Calculated properties

Within DFT (LDA), HfPtZn [Cmcm] is found to have a density of states N(E) averaged over approximately E$_F$ ± 0.2 eV of 0.434 states/eV per atom.